{"formula": "TaKO3", "sg": "Pm-3m, no. 221", "xc": "TASK", "onset of strong absorption (10 per μm) [eV]": 4.005, "reflectance at 589 nm [%]": 13.18, "refractive index at 589 nm": 2.140, "extinction coefficient at 589 nm": 0.000, "refractive index at 193 nm": 2.029, "extinction coefficient at 193 nm": 1.078, "experimental value": "refractive index 2.229 (single crystal, at 633 nm)"}
{"formula": "Pt2BaAs2", "sg": "I4/mmm, no. 139", "case": "H_i[0] center, 25-atom cell", "xc": "HSEsol", "density of states within about 0.4 eV of the Fermi level [states/eV per atom]": 0.352}
{"formula": "CrK2OF5", "sg": "C2/c, no. 15", "case": "V_K[0] center, 36-atom cell", "xc": "HSE03", "net spin moment of the cell [μB]": 3}
{"formula": "Ga7P3AsSb3", "sg": "Cm, no. 8", "case": "V_Ga[0] center (site 1 of 7), 42-atom cell", "xc": "r2SCAN", "mean outward shift of the defect site's first shell of neighbours [Å]": -0.336, "largest shift of a host atom [Å]": 0.402}
{"formula": "Li3Na5", "sg": "Im-3m, no. 229", "case": "Hf_Na center (next to 8 Na), 1 in 20", "xc": "r2SCAN", "remark": "doubtful", "substitution energy [eV]": 3.53}
{"formula": "Pd5CuGa6", "sg": "C2/m", "case": "neutral Cu-on-Pd antisite (site 3 of 3), 36-atom cell, from the pure elements", "xc": "r2SCAN+SOC", "remark": "doubtful: it includes the strain energy of another functional's geometry", "defect formation energy [eV]": 1.05}
{"formula": "Sb3AsS6", "case": "Se_S center (site 4 of 6) in a sheet, 1 in 18", "xc": "LDA", "remark": "doubtful", "electron affinity [eV]": 4.65}
{"formula": "FeNb6As2", "sg": "P-62m, no. 189", "xc": "PBEsol", "lowest optical phonon at the zone centre (negative if imaginary) [cm⁻¹]": 94.02}
{"formula": "BiZn2ScO6", "sg": "R3, no. 146", "case": "V_O[0] center (site 2 of 2), 40-atom cell, from the pure elements", "xc": "r2SCAN", "defect formation energy [eV]": 2.57}
{"formula": "Sn2TiBaO6", "sg": "P4mm, no. 99", "xc": "PBEsol", "lattice constant a [Å]": 4.006, "lattice constant c [Å]": 8.178, "density [g/cm³]": 6.561, "mean distance to the nearest neighbour [Å]": 2.103, "mean distance from Ba to its 12 nearest neighbours [Å]": 2.842}
{"formula": "V2WTaC4", "sg": "P2/m, no. 10", "case": "Mo_W center, 1 in 4", "xc": "HSE06", "remark": "doubtful: it includes the strain energy of another functional's geometry", "substitution energy [eV]": -0.26}
{"formula": "ZnCuAgY3Mg3", "sg": "P3, no. 143", "case": "In_Zn center, 1 in 6", "xc": "r2SCAN", "lattice constant a [Å]": 7.561, "lattice constant c [Å]": 4.124, "mean distance from the doped site to its 9 nearest neighbours [Å]": 3.087, "change in volume per atom [%]": 0.756}
{"formula": "Al4Ni3Co2Ti", "sg": "P4mm, no. 99", "case": "Zn_Al center (site 2 of 4), 25% Zn", "xc": "r2SCAN", "lattice constant a [Å]": 2.825, "lattice constant c [Å]": 14.83, "mean distance from the doped site to its 8 nearest neighbours [Å]": 2.471, "change in volume per atom [%]": -0.112}
{"formula": "Ta2Si", "sg": "I4/mcm", "case": "Ru substituting for Ta, 1 in 16", "xc": "r2SCAN+SOC", "substitution energy [eV]": 0.58}
{"formula": "ZrGe2N4", "sg": "R3m, no. 160", "case": "Al_Ge center (3-fold site), 1 in 8", "xc": "HSE06", "remark": "doubtful: the moment doesn't fit the electron count, so bands are partly filled on this k-mesh", "computed widest gap near the Fermi level [eV]": 2.460, "computed gap between filled and empty levels [eV]": 0.000, "net spin moment of the cell [μB]": 0.750, "largest spin moment on one atom [μB]": 0.058}
{"formula": "(10-10)-oriented Ag5Se surface", "sg": "P-62m, no. 189", "case": "17.5 Å film", "xc": "PBEsol", "mean distance to the nearest neighbour [Å]": 2.774, "distance between the film's outermost nuclei [Å]": 16.84, "shortest distance between two atoms [Å]": 2.598}
{"formula": "Mn3CoIr2Si6", "sg": "C2/m", "xc": "PBEsol", "bulk modulus [GPa]": 257}
{"formula": "HfNi6Si4", "sg": "P-6m2", "xc": "HSE12s", "remark": "doubtful: the average over energy may be far from the value at the Fermi level itself, and can even change the other way", "density of states within about 0.4 eV of the Fermi level [states/eV per atom]": 0.361}
{"formula": "Ba3Au", "sg": "Cmcm", "case": "neutral Au vacancy, 24-atom cell", "xc": "MS-B86bl", "density of states within about 0.4 eV of the Fermi level [states/eV per atom]": 1.283}
{"formula": "VNbTa2O10", "sg": "P-4m2, no. 115", "xc": "r2SCAN", "onset of strong absorption (10 per μm) [eV]": 3.340, "reflectance at 589 nm [%]": 17.05, "refractive index at 589 nm": 2.406, "extinction coefficient at 589 nm": 0.000, "refractive index at 193 nm": 2.084, "extinction coefficient at 193 nm": 1.422}
{"formula": "Ga2PtY3Mg3", "sg": "P31m, no. 157", "case": "V_Y[0] center, 27-atom cell", "xc": "PBEsol", "density of states within about 0.4 eV of the Fermi level [states/eV per atom]": 0.772}
{"formula": "Na4InBr5", "sg": "I4/m", "case": "(110) surface, 13.5 Å film", "xc": "r2SCAN", "electron affinity [eV]": 1.43}
{"formula": "(100)-oriented Sn2Pb3SeTe4 surface", "sg": "Imm2, no. 44", "case": "8.9 Å film", "xc": "TM", "computed band gap [eV]": 0.58}
{"formula": "BaSrGa4O8", "sg": "Imm2", "case": "Pb substituting for Ga, 1 in 8", "xc": "r2SCAN", "net spin moment of the cell [μB]": 1, "largest spin moment on one atom [μB]": 0.222}